Simulation summary

Calculations on V2ReS3Se3 in Cm, no. 8 with rVV10 yield a mean density of states in a window of roughly ±0.2 eV centred on EF of 0.280 states/eV per atom, a degree of spin polarisation around EF of -49.07 % and a largest on-site spin moment of 0.501 μB.

Calculations on Ag5Cu3 in I4mm, no. 107 (under uniaxial strain of -1% in the [100] direction) with r²SCAN yield a mean density of states in a window of roughly ±0.2 eV centred on EF of 0.248 states/eV per atom, an energy difference ΔE with respect to the unstrained lattice of 0.286 meV/atom and an axial stress under uniaxial loading (tensile positive) of -0.700 GPa.

With PBEsol, we obtain for Ti6RuRh in I4/mmm, no. 139 a mean density of states in a window of roughly ±0.2 eV centred on EF of 1.242 states/eV per atom, a Hill shear modulus of 69.75 GPa, a modulus of elasticity (Hill average) of 181.9 GPa, a C11 of 237.6 GPa, a C12 of 131.2 GPa and a C13 of 112.8 GPa.

Calculations on Zr2Ti4FeAs2 in Amm2, no. 38 (constrained to the Hf4Zr2FeAs2 lattice) with PBEsol yield a mean density of states in a window of roughly ±0.2 eV centred on EF of 1.069 states/eV per atom.

With HSE06, we obtain for body-centered cubic Ta (-0.5% biaxial strain parallel to (111)) a mean density of states in a window of roughly ±0.2 eV centred on EF of 1.065 states/eV per atom, a mean carrier speed at the Fermi energy of 7.110 10⁵ m/s, an energy difference ΔE with respect to the unstrained lattice of 0.486 meV/atom and an average in-plane stress (tensile positive) of -1.433 GPa.

With SCAN+rVV10, we obtain for Zr6GaN in R-3, no. 148 (constrained to the Ti6GaN lattice) a mean density of states in a window of roughly ±0.2 eV centred on EF of 0.733 states/eV per atom.

Calculations on FeCoPtPd in Pmmm, no. 47 with PBEsol+SOC yield a mean density of states in a window of roughly ±0.2 eV centred on EF of 0.748 states/eV per atom, a largest on-site spin moment of 2.970 μB and a maximum on-site orbital magnetic moment (absolute value) of 0.091 μB.

Calculations on TaPt2Al5 in I4/mmm, no. 139 with r²SCAN yield a mean density of states in a window of roughly ±0.2 eV centred on EF of 0.293 states/eV per atom, a Hill shear modulus of 80.08 GPa, a modulus of elasticity (Hill average) of 203.8 GPa, a C11 of 253.4 GPa, a C12 of 106.8 GPa and a C13 of 114.1 GPa.

Calculations on Sc3MnPd4 in P4/mmm with MS-PBEl yield a mean density of states in a window of roughly ±0.2 eV centred on EF of 0.589 states/eV per atom, a degree of spin polarisation around EF of -5.16 % and a largest on-site spin moment of 3.626 μB.

With r²SCAN, we obtain for In3Te in Imm2, no. 44 a mean density of states in a window of roughly ±0.2 eV centred on EF of 0.340 states/eV per atom and a mean carrier speed at the Fermi energy of 9.042 10⁵ m/s.

With r²SCAN, we obtain for BaSc2SnO6 in P4/mmm, no. 123 (constrained to the BaAl2SnO6 lattice) a mean density of states in a window of roughly ±0.2 eV centred on EF of 0.189 states/eV per atom.

Calculations on Ta4HfW5 in P4/mmm, no. 123 with HSE06 yield a mean density of states in a window of roughly ±0.2 eV centred on EF of 0.764 states/eV per atom.

Calculations on NbO2 in Fmm2, no. 42 with rVV10 yield a mean density of states in a window of roughly ±0.2 eV centred on EF of 0.549 states/eV per atom and a mean carrier speed at the Fermi energy of 2.522 10⁵ m/s.

With TM, we obtain for IrRu7 in Fm-3m, no. 225 a mean density of states in a window of roughly ±0.2 eV centred on EF of 1.001 states/eV per atom.

Calculations on Al2Au2Sn in P3m1, no. 156 (constrained to the Ga2Au2Sn lattice) with LAK yield a mean density of states in a window of roughly ±0.2 eV centred on EF of 0.409 states/eV per atom.

Calculations on Lu3PdNi2 in P4/mmm, no. 123 (-1% biaxial strain parallel to (100)) with WC yield a mean density of states in a window of roughly ±0.2 eV centred on EF of 0.602 states/eV per atom.